GdAuGa₂ (space group Cmcm); r2SCAN; magnetic moment 1.81 μB per atom
Ca2Sn3O8 (space group C2/m); r2SCAN; depth of the self-trapped hole's level 1.97 eV; hole self-trapping energy 0.84 eV
LaP₇ (space group P2₁/c), Cr substituting for P; the study of a defect (r²SCAN, along one configuration coordinate); width of the defect's emission band at half its height, at 300 K 0.33 eV; defect's Huang-Rhys factor 27.2
CaHf₃N₄ (space group Pm3̄m); r2SCAN; shear modulus 179 GPa; Young's modulus 432 GPa
Zn₈AlSi₇Sb₁₆ (112) (space group I4̄); r2SCAN; surface energy 0.68 J/m²
CrHf₂O₆ (space group P1̄); r²SCAN+U; bulk modulus 232 GPa
B₂S₂O₉ (space group C2); HSE06; calculated least direct gap 9.40 eV
Al32Sb16P15N (space group I-4); HSEsol; magnetic moment 0.00 μB per atom
MgZn₂Te₃ (space group Cc); derived from HSE06, and from the study of doping limits (r²SCAN+rVV10, against HSE06's band edges); span between the two doping limits 2.31 eV
Sc₃Ga₅O₁₂ (space group Ia3̄d); an optimally tuned hybrid with spin-orbit coupling; calculated band gap 6.23 eV
thallous arsenate (space group P6₃), neutral vacancy on the O sublattice, O-rich; r²SCAN+rVV10; formation energy 2.55 eV
Bi₂TiO₅ (space group Cmc2₁); r²SCAN+rVV10; formation energy -2.12 eV per atom
Cs₃Eu₄YbMo₈O₃₂ (space group P1); r2SCAN; volume 16.0 Å³ per atom
MgHfN2 (space group I41/amd); evGW0; calculated band gap 2.02 eV
ScZnAl₂ (space group P4/mmm); r2SCAN; magnetic moment 0.00 μB per atom
Gd2O2Te (space group I4/mmm); HSE06; calculated band gap 2.00 eV